{"formula": "amorphous SiO2 with 4.1 Si-CH3 per nm²", "case": "band of the rock of CH3 bonded to Si (mixed with the motion of the slab's own bonds; the higher in wavenumber of 2 such; 10 modes per cell), cell area 1.5 nm²", "xc": "r2SCAN+rVV10", "remark": "not checked against measurements; one small patch, and a learned potential made the glass; less sure, as it couples to atoms that were held", "absolute IR intensity A per cell (E-field perpendicular to the surface) [km/mol]": 130}